Calculated properties

crystal & symmetry & method & remark & volume [Å3/atom] \\
\hline
Br$_2$Cl$_2$LiMnNa & Pm, No. 6 & MACE-MPA-0 (machine-learned potential) & - & 25.2 \\
Y2Pt2In3 & C2/m & PET-OMAD-S (machine-learned potential) & - & 21.6 \\
AsGa$_6$PSb$_4$ & C2, No. 5 & PBE0-1/3 & - & 26.0 \\
Al$_4$AsCu$_2$PSe$_4$ & C222, No. 21 & DFT (PBEsol) & doubtful: it relaxed to a cell whose proportions differ from the given one's by over 8% & 21.5 \\